Simulation summary

* monoclinic zirconium(IV) oxide (No. 14), Mo dopant on a Zr site (Mo_Zr), charge +1, spin 1/2, about C1 symmetry, nucleus: Zr with 7 O at 2.03 to 2.28 Å, 3.32 Å from the atom with the most spin: PBEsol on HSE06 geometries (remark: hardly checked against measurements for such a metal; the isotropic part lacks core polarization) ⁹¹Zr dipolar hyperfine term T (A∥ = a_iso + 2T) -0.70 MHz
* a-GeSe, reaction Ge-Se + CH3OH → Ge-OCH3 + H-Se of one molecule with one Ge-Se bond, at one 2.4 Å bond picked as typical, with the attacked Ge bonded to 2 Se and 2 Ge, and the leaving Se to 2 Ge at an angle of 96° to the bond, at the transition state: r2SCAN+rVV10 (remark: a learned potential made the glass) q_Bader(attacked Ge) 0.82 e, Bader charge on the leaving Se atom -0.38 e, Bader charge of the oxygen from the molecule -1.18 e, transferred-H Bader charge 0.22 e
* amorphous Ga-Zn mixed oxide with a molar Ga-to-Zn ratio of 1:2, O atom (bonded to 2 Ga and 2 Zn at 1.87 to 2.25 Å), pristine structure from quench run 7: LAK on r2SCAN geometries (remark: such values missed their lab check; a learned potential made the glass) ¹⁷O NMR quadrupolar coupling parameter C_Q -3.78 MHz
* atomic B on the TiN(100) surface, 1.4 B atoms/nm², most stable site: r2SCAN+rVV10 on rescaled rev-vdW-DF2 geometries (remark: the same calculation in rev-vdW-DF2 missed its lab check on pure metals) ΔE_B = E(B*) + (3/2) E(H2, gas) − E(*) − E(BH3, gas) 0.69 eV
* (101) facet of SiO2 in the α-cristobalite phase capped with 4.9 F per nm², Cl atom (bonded to Ta; Cl-Ta 2.23 Å) of intact adsorbed TaCl5, adsorbed at an areal density of 0.61/nm²: r2SCAN ΔSCF on r2SCAN+rVV10 geometries (remark: its lab check passed, but had no case like this) E_B(Cl 2p3/2) (adsorbate-free surface E_vac = 0, calibrated to one experimental line) 206.10 eV
* reaction Ru(acac)3(g) + 2 AlH(CH3)2(g) → RuAl(s) + AlH2(acac)(g) + 2 CHCCCH(g) + 4 CO(g) + 7 H2(g) + 2 CH4(g), acac: acetylacetonate: ωB97M(2) with measured sublimation enthalpies and rev-vdW-DF2's formation energy of the solid (remark: the same calculation in ωB97M-V missed its lab check) reaction enthalpy at 298 K 8.46 eV
* corundum (aluminum(III) oxide), Zr-Si pair (Zr_Al–Si_Al), charge -1, spin 1/2, about C1 symmetry, nucleus: O with 2 Al at 1.71 to 1.75 Å and 1 Zr at 2.11 Å, 2.11 Å from the atom with the most spin: PBEsol on HSE06 geometries (remark: this charge is never the stable one) ¹⁷O Fermi contact term -7.98 MHz, anisotropic ¹⁷O hyperfine coupling constant b (A∥ = a + 2b) -6.46 MHz, eQV_zz/h at the ¹⁷O nucleus -2.83 MHz, Voronoi spin population of the atom 0.067 electrons
* amorphous In-Ga-Zn oxide (In:Ga:Zn = 3:1:1), In atom (bonded to 5 O and 1 H; to 6 O without the defect; 1.92 Å from the defect) at an O vacancy holding one H (charge -1; as H on metal; the missing O was bonded to 2 In and 2 Zn; nearest metals Zn at 1.9 Å, In at 2.2 Å, In at 2.3 Å, Zn at 2.3 Å and Zn at 3.0 Å): DFT-r2SCAN (remark: not checked against measurements; a learned potential made the glass; it may ionize in a larger cell; metals trap two of the electrons, and in HSE06 such forms are almost never as stable as charge +1; without the cell's charged background, about 0.2 eV higher per unit of positive charge; with the core hole its sign may differ) initial-state contribution to the In 1s binding energy shift from the average over In atoms in the defect-free film 0.14 eV, initial-state In 1s core-level binding energy shift relative to the same atom in the defect-free structure 0.14 eV
* titanium disilicide (TiSi2) (No. 70), Nb randomly substituted for Ti, 2.9 defects per 100 lattice sites, i.e. 9% of the Ti sublattice: DFT-PBEsol smallest nearest-neighbour separation between niobium atoms 3.19 Å, shortest Nb–Ti distance 3.17 Å, shortest Nb–Si distance 2.56 Å, smallest nearest-neighbour separation between titanium atoms 3.17 Å, shortest Ti–Si distance 2.52 Å, smallest nearest-neighbour separation between silicon atoms 2.50 Å
* amorphous In-Ga-Zn oxide (In:Ga:Zn = 1:3:6), Zn atom (bonded to 4 O; 2.67 Å from the defect) at an O vacancy (charge +2; the missing O was bonded to 1 Ga and 3 Zn; nearest metals Ga at 2.0 Å, Zn at 2.1 Å, Zn at 2.7 Å, Zn at 2.8 Å and Ga at 3.4 Å): LAK on r2SCAN geometries (remark: such values missed their lab check; a learned potential made the glass) ⁶⁷Zn quadrupolar coupling constant C_Q 33.1 MHz
* CoH(PF3)4(gas) + Si2Cl6(gas) + (5/2) H2(gas) → CoSi2(solid) + 4 PF3(gas) + 6 HCl(gas): optB88-vdW//rev-vdW-DF2 (remark: this method missed its lab check, putting depositions too far uphill) ΔE_el for the reaction 5.48 eV, reaction free energy ΔG(T = 200 °C, p_i = 1 bar for each gas) 1.13 eV, reaction free energy ΔG(T = 300 °C, p_i = 1 bar for each gas) 0.29 eV, reaction free energy ΔG(T = 400 °C, p_i = 1 bar for each gas) -0.54 eV
* amorphous In-Ga oxide (In:Ga = 1:2), O atom (bonded to 2 In and 1 Ga; 3.02 Å from the defect) at an O vacancy holding one H (charge +1; as H on metal; the missing O was bonded to 3 Ga; nearest metals Ga at 1.9 Å, Ga at 1.9 Å, Ga at 2.6 Å, In at 3.2 Å and Ga at 3.3 Å): LAK on r2SCAN geometries (remark: such values missed their lab check; a learned potential made the glass) ¹⁷O NMR quadrupolar coupling parameter C_Q 5.23 MHz
* one Cd atom on free-standing pristine monolayer 1T-PtS2: HSE06+rVV10 on r2SCAN+rVV10 geometries (remark: the same calculation in r2SCAN+rVV10 missed its lab check; may not be converged) E_ads at the most favorable site, referenced to the isolated atom, positive for binding 0.22 eV
* elementary step WBr5* + B* → WBr4* + BBr* on W(110): r2SCAN+rVV10//rev-vdW-DF2 (remark: this method puts whole depositions too far uphill) surface reaction energy ΔE, each adsorbate in its own cell -0.27 eV
* osmium monosilicide (OsSi) (No. 221), suspended 0.48 nm diameter [110]-oriented nanowire, Os3Si3 per period, 6 atoms in total: DFT-r2SCAN (remark: not checked against measurements; partly reconstructed from the ideal cut) energy ΔE above the bulk crystalline phase (T = 0 K) 1.771 eV per atom, energy relative to bulk, normalised to the nominal surface area (T = 0 K) 2.70 J/m²
* amorphous InGaZnO4 of low density (5.24 g/cm³), Zn atom (neighbours O at 1.91, 1.98 and 2.05 Å; H at 1.62 Å; nearest metal Zn at 2.76 Å; 1.62 Å from the defect) at an O vacancy with one H 2.6 Å away (charge -1; as H on metal; the missing O was bonded to 2 In and 2 Zn; the metals nearest to the vacant site are In at 1.6 Å, In at 2.0 Å, Zn at 2.2 Å, Zn at 2.3 Å and Ga at 3.4 Å): HSE06 on r2SCAN geometries (remark: such values missed their lab check; a learned potential made the glass; metals trap two of the electrons, and in HSE06 such forms are almost never as stable as charge +1; the sign means little, as η is near 1) ⁶⁷Zn quadrupolar coupling constant C_Q 24.5 MHz, electric field gradient asymmetry parameter 0.90
* Pt2Al3 (P-3m1), free-standing 0.58 nm diameter [2-1-10] nanowire, 7 atoms per repeat, as Al4Pt3: PBEsol on rescaled r2SCAN geometries (remark: functionals differ widely on its moments) largest local magnetic moment on any atom 0.00 Bohr magnetons
* Ga7AlAs8 (F-43m), Cu on Al's site, an ordered alloy: DFT-HSE06 shortest Cu–As bond length, q = 0 2.36 Å, distance of the Cu atom from the lattice site, charge 0 0.01 Å, shortest Cu–As bond length, q = -1 2.37 Å, distance of the Cu atom from the lattice site, charge -1 0.03 Å, shortest Cu–As bond length, q = -2 2.36 Å, distance of the Cu atom from the lattice site, charge -2 0.01 Å
* a-Al2O3 on monolayer MoS2, S atom (bonded to 3 Mo at 2.35 to 2.36 Å; 3.1 Å from the defect's centre; 1.5 Å into the monolayer MoS2 from the other interface) at an S vacancy (charge 0; 1.6 Å into the monolayer MoS2 from the interface) in a stack: HSE06 ΔSCF on HSE06+D3(BJ) geometries (remark: atoms' shifts narrowly missed their lab check; one small model of the interface) E_B(S 2p, with defect) − E_B(S 2p, same atom without defect) -0.02 eV
* gaseous TeH(hmds)⁻, doublet, anion of: (bis(trimethylsilyl)amido)hydridotellurium: ωB97X-D3(BJ) zero point energy (ZPE) 6.362 eV
* (0001)-oriented AlN with three-quarters of a monolayer of fluorine atoms, referenced to the topmost aluminum layer, surface Al atom (bonded to F and 3 N; 1.7 Å below the adsorbate-free surface's top heavy atom; one of 2 alike) beside intact adsorbed SiCl4, adsorbed at an areal density of 1.00/nm²: HSE06 ΔSCF on r2SCAN+rVV10 geometries (remark: its lab check passed, but had no case like this; the slab has an unscreened polarization field; the slab's own field lowers the top's lines by roughly 0.55 eV against the substrate's; its calibration, in a metal, may not carry over; at best metastable, as a reacted form is lower; a bond of the surface opens) E_B(Al 2p3/2) (adsorbate-free surface E_vac = 0, calibrated to one experimental line) 79.58 eV
* elemental phosphorus (P) (No. 64), A17 structure with a shortest and b longest, sheared along [101] on (010), other stresses relaxed: r2SCAN+rVV10 initial shear modulus 3.6 GPa
* exit-channel complex of the gas-phase WH(CH3)5 + AlH3 → WH2(CH3)4 + AlH2(CH3) ligand exchange, multiplicity = 1: ωB97M-V//ωB97X-D3(BJ) (remark: not checked against measurements) relative enthalpy ΔH at 298 K (isolated reactants taken as zero) -208.2 kJ/mol
* the reaction Mo((CH3)3CN)2(N(CH3)2)2* → Mo(CH3C(CH2)(CH3)N)((CH3)3CN)(N(CH3)2)2* + H* on Si-terminated tetragonal MoSi2(112) precovered with 1.8 (CH3)3CN per nm², 1.65 nm² cell: RPBE//rev-vdW-DF2 (remark: the surface itself rearranges; the reactant is unbound in this method, so this means little) forward barrier E_a,fwd, referenced to the adsorbed reactant 2.13 eV